DFT results

harmonic transition-state theory on r2SCAN+rVV10//rev-vdW-DF2 predicts that dissociation of adsorbed SiHCl₃ into SiHCl₂* and Cl* on Si-terminated Mo₅Si₃(110) (remark: the same calculation in rev-vdW-DF2 missed its lab check on barriers) has a log10 of the rate constant of the forward reaction in s⁻¹ at 200 °C of 7.9, a log10 of the rate constant of the forward reaction in s⁻¹ at 300 °C of 8.6, a log10 of the rate constant of the forward reaction in s⁻¹ at 400 °C of 9.1, a log10(k_rev/s⁻¹) at 300 °C, per site at unit coverages of -8.3 and a reactive sticking coefficient at 300 °C (log10) of -4.0.

harmonic transition-state theory on optB88-vdW//rev-vdW-DF2 predicts that the reaction Ti(N(CH3)2)3(NH2)(Cp)* + H* → Ti(N(CH3)2)2(NH2)(Cp)* + HN(CH3)2* on N/Ti-terminated TiN(100) (remark: the same calculation in rev-vdW-DF2 missed its lab check on barriers; the saddle is only one stage's, and another may be higher; DFT didn't follow the whole path) has a log₁₀(k1/s⁻¹), forward step, per site with θ = 1 for each adsorbed reactant, T = 200 °C of 2.4, a log₁₀(k1/s⁻¹), forward step, per site with θ = 1 for each adsorbed reactant, T = 300 °C of 4.3, a log₁₀(k1/s⁻¹), forward step, per site with θ = 1 for each adsorbed reactant, T = 400 °C of 5.6 and a log10(k_rev/s⁻¹) at 300 °C, per site at unit coverages of -11.2.

harmonic transition-state theory on r2SCAN+rVV10//rev-vdW-DF2 predicts that decomposition of adsorbed MoO(CH₃)Cl₃ to adsorbed MoOCl₃ and adsorbed CH₃ on the Mo(111) surface (remark: the same calculation in rev-vdW-DF2 missed its lab check on barriers; only an estimate, as no saddle converged; a reactant or product has no intact minimum; further bonds break past the saddle) has a log10 of the rate constant of the forward reaction in s⁻¹ at 200 °C of 2.9, a log10 of the rate constant of the forward reaction in s⁻¹ at 300 °C of 4.9 and a log10 of the rate constant of the forward reaction in s⁻¹ at 400 °C of 6.4.

harmonic transition-state theory on rev-vdW-DF2 gives the reaction cyclo[C(CH2CH3)CH2CH2CHCH]* → EtCpH* + H* on Ni(111) (EtCpH: 1-ethylcyclopentadiene) (remark: this method missed its lab check on barriers) a log10 of the rate constant of the forward reaction in s⁻¹ at 200 °C of 10.3, a log10 of the rate constant of the forward reaction in s⁻¹ at 300 °C of 10.7, a log10 of the rate constant of the forward reaction in s⁻¹ at 400 °C of 11.0 and a log10(k_rev/s⁻¹) at 300 °C, per site at unit coverages of 7.5.

harmonic transition-state theory on r2SCAN+rVV10//rev-vdW-DF2 gives the reaction SiI2OCH(CH2N(CH3)2)(CH3)* → dmap* + SiI2* on Ni-terminated δ-Ni2Si(100) (axes b < a < c) (dmap: 1-dimethylamino-2-propoxide) (remark: the same calculation in rev-vdW-DF2 missed its lab check on barriers; a lower path, on which other bonds change too, may exist) a log10 of the rate constant of the forward reaction in s⁻¹ at 200 °C of -2.7, a log10 of the rate constant of the forward reaction in s⁻¹ at 300 °C of 0.0 and a log10 of the rate constant of the forward reaction in s⁻¹ at 400 °C of 1.9.

harmonic transition-state theory on r2SCAN+rVV10//rev-vdW-DF2 gives the reaction cyclo[C(CH2CH3)(SiI2)CHCHCHCH]* → (EtCp)* + SiI2* on Ru/Si-terminated CsCl-type RuSi(110) (remark: the same calculation in rev-vdW-DF2 missed its lab check on barriers) a log10 of the rate constant of the forward reaction in s⁻¹ at 200 °C of -0.7, a log10 of the rate constant of the forward reaction in s⁻¹ at 300 °C of 1.6, a log10 of the rate constant of the forward reaction in s⁻¹ at 400 °C of 3.2 and a log10(k_rev/s⁻¹) at 300 °C, per site at unit coverages of 4.8.

harmonic transition-state theory on optB88-vdW//rev-vdW-DF2 gives the reaction H2O2* → 2 OH* on Rh(111) precovered with 6.0 CH3C per nm² (1.01 nm² cell) (remark: the same calculation in rev-vdW-DF2 missed its lab check on clean surfaces' barriers) a log10 of the rate constant of the forward reaction in s⁻¹ at 200 °C of 12.1, a log10 of the rate constant of the forward reaction in s⁻¹ at 300 °C of 12.3, a log10 of the rate constant of the forward reaction in s⁻¹ at 400 °C of 12.4 and a log10(k_rev/s⁻¹) at 300 °C, per site at unit coverages of -8.0.

harmonic transition-state theory on rev-vdW-DF2 gives the reaction SiH3OCH(CH2N(CH3)2)(CH3)* → SiH2OCH(CH2N(CH3)2)(CH3)* + H* on Si-terminated NiSi2(111) (remark: this method missed its lab check on barriers; it probably has a faster way to split) a log10 of the rate constant of the forward reaction in s⁻¹ at 200 °C of 4.5, a log10 of the rate constant of the forward reaction in s⁻¹ at 300 °C of 5.8, a log10 of the rate constant of the forward reaction in s⁻¹ at 400 °C of 6.8, a log10(k_rev/s⁻¹) at 300 °C, per site at unit coverages of -1.1 and a reactive sticking coefficient at 300 °C (log10) of -5.1.